Calculated properties

Compound  System  Method  Remark  net growth per cycle of nickel at a deposition temperature of 300 °C [atoms/nm²]  net growth per cycle of silicon at a deposition temperature of 300 °C [atoms/nm²]  net growth per cycle of nickel at a deposition temperature of 400 °C [atoms/nm²]  net growth per cycle of silicon at a deposition temperature of 400 °C [atoms/nm²]
thermal ALD of NiSi on Ni/Si-terminated NiSi(010) (axes b < a < c) from Ni(iPr-amd)2, then SiH2Cl2  doses: 10 Pa for 2 s then 100 Pa for 10 s, with 5 s purges, iPr-amd: N,N'-diisopropylacetamidinate  a mean-field microkinetic model on optB88-vdW//rev-vdW-DF2 (worse than guessing on published processes)  this model missed its lab check; growth from the precursor alone may be false; the precursor already loosens a ligand as it lands; the model has no sink for the precursor's carbon, so any that stays limits growth; some by-products' volatility is assumed; saturation is unsure, as dense layers rebuild the surface; no growth of NiSi, with solid Si3N4 favoured; that may be false, as this functional puts deposition too far uphill  0.00  0.00  0.00  0.00